Crystal	Symmetry	System	Functional	Remark	Result
IrO2	P42/mnm	Si migration by the vacancy mechanism, on Ir's site, paired with a vacancy of Ir	DFT-r2SCAN	-	Bader charge of Si (at the transition state) 3.33 e; magnetic moment of Si (at the transition state) 0 μB; relaxation volume (at the transition state) -4.4 Å³; shortest Si-O distance (at the transition state) 1.69 Å
4H-silicon carbide	No. 186	Rh_i defect, 4H polytype, charge -1, atom: Si with 4 C at 1.86 to 2.00 Å and 1 Rh at 2.29 Å, 2.3 Å from the defect	DFT-r2SCAN	-	Bader charge of Si (ground state) 2.65 e; change in the Bader charge of Si (from the perfect crystal) -0.08 e
Si(110), with one H on each top Si atom	-	surface Si atom (bonded to 3 Si, and to Si of the adsorbate; level with the adsorbate-free surface's top heavy atom) beside the adsorbed product of the step Si-H* + SiH3(NiPr2) → Si-SiH3* + HNiPr2, coverage 0.80 per nm²	r2SCAN on r2SCAN+rVV10 geometries	the product may have lower forms	Bader charge of Si (ground state) -0.13 e; Bader charge of Si (with the core hole, counting its charge) -1.58 e
TiN(111), with a full layer of O in the places of the next N, and H on one O in three	-	Si atom (in Cl5Si2; bonded to 3 Cl and Si) of the adsorbed product of the step O-H* + Si2Cl6 → O-Si(SiCl3)Cl2* + HCl (SiCl3 = trichlorosilyl), coverage 1.08 per nm²	r2SCAN on r2SCAN+rVV10 geometries	an idealized termination; the product may have lower forms	Bader charge of Si (ground state) 2.04 e; Bader charge of Si (with the core hole, counting its charge) 1.18 e; adsorbate's gain of Bader electrons with the core hole (which overstates the charge transfer) 0.76